Compound  Space group  System  Method  Remark  Surface energy σ [J m⁻²]
GaAl4AsSb4  R3m  (11-20) surface, 4.3 Å film  PBEsol+D3(BJ)  doubtful: it includes the strain energy of another functional's geometry  0.8
V$_{3}$Ag$_{2}$S$_{6}$Te (10$\bar{1}$0)  P$\bar{6}$2m  film 4.7 angstroms in thickness  SG4  doubtful: it includes the strain energy of another functional's geometry  1.1
ZnSb2  P43212  (100) surface, 8.9 Å film  LDA  doubtful: it includes the strain energy of another functional's geometry  0.6
indium(I) selenide (In$_{2}$Se)  P6$_{3}$/mmc  (0001) face, film 22.5 angstroms in thickness  LDA  doubtful: it includes the strain energy of another functional's geometry  0.4
Ag$_{2}$PbBr$_{4}$ (silver lead bromide)  C2/m  (110) face, film 12.7 angstroms in thickness  vdW-DF2  doubtful: it includes the strain energy of another functional's geometry  0.3
Ti4MoCo3  P4/mmm  (110) surface, 10.7 Å film  r2SCAN  -  2.1
intermetallic NbW (111)  Fd$\bar{3}$m  film 18.5 angstroms in thickness  PET-OMat-S (machine-learned potential)  -  2.7
PtNi$_{3}$Si$_{4}$ (platinum nickel silicide)  P2$_{1}$/m  (010) face, film 3.4 angstroms in thickness  HSE06  doubtful: it includes the strain energy of another functional's geometry  1.6